Computed values

With DFT-r2SCAN, we obtain for the (10-10) surface of LiZrSe2 in P-3m1 (9.6 Å film) a workfunction of 4.5 eV.